First-principles data

Calculations on tetrakis(dimethylamido)molybdenum adsorbed on a full inhibitor layer of (dimethylamino)trimethylsilane (bound by SiMe3(NMe2) → SiC5H14N* + ½ H2; 2.0 per nm²), less one molecule per cell, on bare Mo(110) (1.54 nm² cell) with r2SCAN+rVV10 (remark: not checked against measurements) yield an adsorption energy for molecular (undissociated) adsorption, negative if favorable of -3.10 eV.

With optB88-vdW//r2SCAN+rVV10, we obtain for tricarbonyl(2,3-dimethylbutadiene)ruthenium adsorbed on a-Al2O3 with a surface OH coverage of 7.2 per nm² (1.11 nm² cell) (remark: not checked against measurements; one patch of a glass that a learned potential made; the slab has a lower form) an adsorption energy for molecular (undissociated) adsorption, negative if favorable of -1.13 eV.

Calculations on H2 adsorbed on a full inhibitor layer of pyridine (bound by pyridine → C5H4N* + ½ H2; 4.7 per nm²) on bare W(110) slab (1.48 nm² cell) with rev-vdW-DF2//r2SCAN+rVV10 (remark: r2SCAN+rVV10 missed its lab check on layers' densities and losses) yield an adsorption energy for molecular (undissociated) adsorption, negative if favorable of -0.06 eV.

Calculations on tricarbonyl(trimethylenemethane)ruthenium adsorbed on Cl-terminated α-cristobalite SiO2(101) (4.9 Cl/nm²) (1.63 nm² cell) with HSE06-D3(BJ)//r2SCAN+rVV10 (remark: not checked against measurements) yield an adsorption energy for molecular (undissociated) adsorption, negative if favorable of -0.49 eV.

Calculations on tetrakis(dimethylamido)hafnium adsorbed on a full inhibitor layer of dichlorodimethylsilane (bound by SiMe2Cl2 + H* → SiC2H6Cl* + HCl; 2.6 per nm²) on a-Si3N4 with 4.3 NH2/nm² and 4.3 NH/nm² (1.16 nm² cell) with rev-vdW-DF2//r2SCAN+rVV10 (remark: not checked against measurements; one patch of a glass that a learned potential made; the slab has a lower form) yield an adsorption energy for molecular (undissociated) adsorption, negative if favorable of -0.68 eV.

Calculations on H2O adsorbed on a full inhibitor layer of benzaldehyde (bound by benzaldehyde → C7H5O* + ½ H2; 2.5 per nm²) on bare Ru(0001) slab (1.57 nm² cell) with rev-vdW-DF2//r2SCAN+rVV10 (remark: r2SCAN+rVV10 missed its lab check on layers' densities and losses; includes a rearrangement of the surface) yield an adsorption energy for molecular (undissociated) adsorption, negative if favorable of -0.57 eV.

Calculations on tetrakis(dimethylamido)hafnium adsorbed on a full inhibitor layer of butylphosphonic acid (bound by BuPO3H2 + OH* → PC4H10O3* + H2O; 3.3 per nm²) on amorphous HfO2 with 6.7 OH per nm² (1.19 nm² cell) with ωB97M-V//r2SCAN+rVV10 (remark: not checked against measurements; one patch of a glass that a learned potential made) yield an adsorption energy for molecular (undissociated) adsorption, negative if favorable of -0.87 eV.

Calculations on tricarbonyl(trimethylenemethane)ruthenium adsorbed on a full inhibitor layer of acetic acid (bound by AcOH + OH* → C2H3O2* + H2O; 4.5 per nm²) on hydroxylated monoclinic ZrO2(-111), with 4.5 bridging OH per nm² (1.33 nm² cell) with rev-vdW-DF2//r2SCAN+rVV10 (remark: not checked against measurements) yield an adsorption energy for molecular (undissociated) adsorption, negative if favorable of -0.59 eV.

With rev-vdW-DF2//r2SCAN+rVV10, we obtain for methoxytrimethylsilane adsorbed on bare Cu(111) slab (0.88 nm² cell) (remark: this method missed its lab check on desorption) an adsorption energy for molecular (undissociated) adsorption, negative if favorable of -0.46 eV.

Calculations on HfCl4 adsorbed on TiN(111) with F adsorbed at full coverage in the would-be N positions of the next layer (0.93 nm² cell) with RPBE//r2SCAN+rVV10 (remark: not checked against measurements) yield an adsorption energy for molecular (undissociated) adsorption, negative if favorable of 0.26 eV.

With r2SCAN+rVV10, we obtain for MoOCl4 adsorbed on a-TiO2 with a surface OH coverage of 4.1 per nm² (1.46 nm² cell) (remark: not checked against measurements; one patch of a glass that a learned potential made) an adsorption energy for molecular (undissociated) adsorption, negative if favorable of -1.25 eV.

Calculations on butanethiol adsorbed on 4H-SiC(0001) surface with one OH group bonded to each topmost Si (0.98 nm² cell) with ωB97M-V//r2SCAN+rVV10 (remark: not checked against measurements; on the hexagonally stacked one of this polytype's two terraces) yield an adsorption energy for molecular (undissociated) adsorption, negative if favorable of -0.57 eV.

Calculations on H2 adsorbed on Si(100)-(2×1), with one H on each dimer atom (1.18 nm² cell) with optB88-vdW//r2SCAN+rVV10 (remark: not checked against measurements) yield an adsorption energy for molecular (undissociated) adsorption, negative if favorable of -0.07 eV.

With ωB97M-V//r2SCAN+rVV10, we obtain for MoO2Cl2 adsorbed on a full inhibitor layer of butylphosphonic acid (bound by BuPO3H2 + OH* → PC4H10O3* + H2O; 4.7 per nm²) on a-Ta2O5 with a surface OH coverage of 4.7 per nm² (1.27 nm² cell) (remark: not checked against measurements; one patch of a glass that a learned potential made; the slab has a lower form) an adsorption energy for molecular (undissociated) adsorption, negative if favorable of -0.54 eV.

Calculations on tricarbonyl(trimethylenemethane)ruthenium adsorbed on a full inhibitor layer of butanethiol (bound by BuSH → C4H9S* + ½ H2; 5.4 per nm²) on bare Pt(111) (1.67 nm² cell) with optB88-vdW//r2SCAN+rVV10 (remark: not checked against measurements) yield an adsorption energy for molecular (undissociated) adsorption, negative if favorable of -0.54 eV.

With optB88-vdW//r2SCAN+rVV10, we obtain for H2 adsorbed on amorphous MoO3 with 4.1 OH per nm² (a model of molybdenum's native oxide), carrying the product of O-H* + MoO2Cl2 → O-MoO2Cl* + HCl (1.46 nm² cell) (remark: not checked against measurements; one patch of a glass that a learned potential made; the precursor's own reaction is doubtful) an adsorption energy for molecular (undissociated) adsorption, negative if favorable of -0.06 eV.